Calculated properties

rhombohedral Ca₄Ag₂ZnGa [R3̄m] by HSEsol => density of states within about 0.2 eV of the Fermi energy 0.429 states/eV per atom
n = 2 Ruddlesden–Popper Sr₃Ti₂O₇, Au-for-Ti substitution, 1/8 substitution by GGA-PBEsol => ΔE_sub 10.70 eV